DFT results

| compound | space group | system | theory | average volume per atom [Å3/atom] |
|---|---|---|---|---|
| Sn3Ge2Si3 | P3m1 | at 1.5 GPa | PET-OMat-S (machine-learned potential) | 26 |
| SnHfO3 | R3m, rhombohedral | -3% biaxial strain in the (0001) plane | PET-OMAD-S (machine-learned potential) | 14 |